Crystal  Symmetry  Method  Remark  Result
PdCu6Zn2  C2/m  r2SCAN meta-GGA  metallic, and in good metals electrons carry most of the heat  Pugh's ductility index (B/G) 3.18; longitudinal wave speed c_L 4.85 km/s; shear wave velocity 2.28 km/s; average elastic wave velocity v_m 2.57 km/s; Debye temperature T_D 331 K; κ_ph,min 0.98 W m-1 K-1
AlNiY  Pnma  r2SCAN meta-GGA  -  unscreened free-electron (Drude) plasma energy 3.30 eV; lowest principal unscreened plasma frequency 2.67 eV; energy of the lowest plasmon mode 14.52 eV; plasmonic quality factor −ε_1/ε_2 at 633 nm 0.04; solar energy absorption of an opaque layer 40 %; visible transmittance T_vis at a film thickness of 10 nm 22 %
Ru8YLa3P8  P4/mmm  r2SCAN meta-GGA  -  λ at the reflectance dip 630 nm; reflectivity at the dip 42 %
In5AuPd6  Immm  r2SCAN meta-GGA  -  λ at the reflectance dip 510 nm; reflectivity at the dip 35 %